When a bilayer of H-MoSTe (S-Mo-Te from the bottom) with its upper layer shifted 7/12 of the cell's long diagonal from AbA AcA stacking (sites lettered from the bottom, anions in capitals, AbA BaB is at 1/3) is calculated with r2SCAN+rVV10 (remark: not checked against measurements; rough, as the gap is nearly or fully closed), the energy relative to AbA BaB stacking is 26.20 meV per unit cell, the vertical separation between the closest atomic planes of neighboring layers is 3.437 angstrom and the potential step (top vacuum minus bottom vacuum) is 2600.0 mV.